Computed values

* HfSiO4 in I41/amd, interstitial N: G0W0@r2SCAN + r2SCAN relaxation energies (remark: a lower state may be missing; an unsure finite-size correction; the carriers may be the host's own; a charge may not be stable; the host's gap may be too narrow; not converged with the cell's size; not checked against measurements) trap level Et − Ev (+4/+3) 0.14 eV
* rutile TiO2, platinum on the titanium site (PtTi), net magnetization 1 μB (q = +1), 0 μB (q = 0): DD-r2SCAN (remark: depends on the cell's size) trap level Et − Ev (+1/0) 0.71 eV, donor ionization energy (+1/0) 2.76 eV